First-principles data

## WGa2 intermetallic (space group R-3m)
GGA-PBEsol results
min. optical phonon freq. at Γ (imag. as negative): 99.54 cm-1

## Pb2STe (space group I-42d)
r²SCAN results
theoretical lowest direct band-gap energy E_dir: 0.800 eV

## TaNi2Cu intermetallic (space group I-4m2), on the lattice of ZrNi2Cu
HSE06 results
net spin moment: 0.2 μB per atom

## Sc3Al2AgSe8 (scandium aluminum silver selenide) (space group R3m)
WC results
theoretical band gap: 0.3 eV

## Sc2NO (space group R-3m)
MS2 results
formation energy from the elements: -2.7 eV per atom

## Ga6PAs5 (space group C222)
HLE17 results
electron band mass: 0.05 mₑ

## L12 FePt3 (space group Pm-3m)
r²SCAN results
remark: not the ground state; without LO-TO splitting
highest optical phonon frequency at Γ: 187 cm-1

## Ag2In intermetallic (space group Immm)
HSE06 results
theoretical band gap: 0.0 eV

## IrNi2Cu (space group P4/mmm)
GGA-PBEsol results
theoretical band gap: 0.0 eV

## 3R-NbSe2 (space group R3m)
optB88-vdW results
remark: without LO-TO splitting
highest optical phonon frequency at Γ: 268 cm-1

## AgCuF6 (silver copper fluoride) (space group R-3), +1.2% biaxial strain in the (11-20) plane
r2SCAN+D4 results
largest local spin magnetic moment μ_spin: 1.070 μB
strain energy Es: 1.128 meV per atom
avg. in-plane stress (+ = tension): 1.207 GPa

## MnFeAs4 (manganese iron arsenide) (space group P2/m)
r²SCAN results
remark: doubtful: it relaxed to a cell whose proportions differ from the given one's by over 8%
DOS near EF (about ±0.4 eV): 0.289 states/eV per atom
spin polarization near the Fermi level: -7.69 %
largest local spin magnetic moment μ_spin: 3.126 μB